{"formula": "Ir4PtGa5", "sg": "P4/mmm, tetragonal", "xc": "r²SCAN", "remark": "metallic, and in good metals electrons carry most of the heat", "bulk over shear modulus": 3.83, "longitudinal sound speed [km/s]": 4.48, "transverse sound speed [km/s]": 1.97, "mean sound speed [km/s]": 2.23, "Debye temperature [K]": 274, "minimum lattice thermal conductivity [W/(m K)]": 0.80}
{"formula": "Cs2LiTi3F12", "sg": "R-3m, rhombohedral", "xc": "HSE", "theoretical least direct gap [eV]": 3.30}
{"formula": "YBiFe2O6", "sg": "R3, rhombohedral", "xc": "r2SCAN+U", "bulk modulus [GPa]": 142}
{"formula": "Ca4MnN4", "sg": "Pnma", "xc": "r²SCAN", "gap slope with pressure [meV/GPa]": -5.1, "theoretical gap slope with log volume [eV]": 0.34, "theoretical least direct gap slope with log volume [eV]": 0.34, "log moment slope with log volume": 0.47, "hydrostatic bulk modulus [GPa]": 67.2}
{"formula": "ZrCoAs", "sg": "Pnma, orthorhombic", "xc": "r²SCAN", "plasma frequency [eV]": 0.90, "rms Fermi velocity [×10⁵ m/s]": 1.61, "resistivity times mean free path [×10⁻¹⁶ Ω m²]": 109, "lowest plasma frequency [eV]": 0.82, "highest plasma frequency [eV]": 0.97, "resistivity times mean free path along best axis [×10⁻¹⁶ Ω m²]": 91.7}
{"formula": "TlU(AsO4)2", "sg": "P-3m1", "xc": "r2SCAN+U", "distance to the next valence band of its spin [eV]": 0.23, "distance to the valence top of the other spin [eV]": 0.23}
{"formula": "Ag3In2Sn", "sg": "Cmcm, orthorhombic", "xc": "r²SCAN", "electrons per atom (filled shells, Sn 5s)": 1.6, "band centre from the Fermi level (filled shells, Sn 5s) [eV]": -7.03, "electrons per atom (filled shells, Sn 5p)": 2.7, "band centre from the Fermi level (filled shells, Sn 5p) [eV]": -3.02}
{"formula": "ScNb2Ge2", "sg": "P4/mbm, tetragonal", "xc": "r²SCAN", "quadrupole coupling size (Nb) [MHz]": 7.14, "highest NQR line (Nb) [MHz]": 1.19, "field gradient Vzz (Ge) [×10²¹ V/m²]": 5.57, "field gradient's asymmetry (Ge)": 0.26, "quadrupole coupling size (Ge) [MHz]": 26.4, "highest NQR line (Ge) [MHz]": 4.37}
{"formula": "La3Ni4In4", "sg": "Immm, orthorhombic", "xc": "r²SCAN", "interband ε2 (0.5 eV)": 75, "interband ε2 (0.75 eV)": 39, "interband ε2 (1 eV)": 33, "interband ε2 (1.25 eV)": 32, "interband ε2 (1.5 eV)": 25, "interband ε2 (2 eV)": 23}
{"formula": "ordered Pa3PTe1.5S0.5", "sg": "C2/m, monoclinic", "xc": "r2SCAN+rVV10", "energy of formation [eV per atom]": -1.17}
{"formula": "CsTl2ScCl6", "sg": "R-3, rhombohedral", "xc": "r2SCAN+rVV10", "volume [Å³ per atom]": 32.6}
{"formula": "Nb6MoCr", "sg": "I4/mmm, tetragonal", "xc": "r²SCAN", "quadrupole coupling size (Cr) [MHz]": 1.48, "highest NQR line (Cr) [MHz]": 0.741}
{"formula": "monoclinic SrIrO3", "xc": "r²SCAN", "energy of formation [eV per atom]": -1.81}
{"formula": "Fr2GdAgCl6", "sg": "Fm-3m, cubic", "xc": "r2SCAN+rVV10 shifted to the HSE06 gap", "onset of direct absorption at 10 per μm [eV]": 7.05, "direct absorption at 589 nm [per μm]": 0.00, "efficiency of an ideal solar cell 0.5 μm thick by direct absorption [%]": 0.0}
{"formula": "americium diiodide", "sg": "P2_1/c, monoclinic", "xc": "r2SCAN+rVV10", "bulk over shear modulus": 1.87, "longitudinal sound speed [km/s]": 2.23, "transverse sound speed [km/s]": 1.24, "mean sound speed [km/s]": 1.38, "Debye temperature [K]": 122, "minimum lattice thermal conductivity [W/(m K)]": 0.23}
{"formula": "Ba2AgP2", "sg": "C2/m", "xc": "HSE", "theoretical band gap [eV]": 0.44}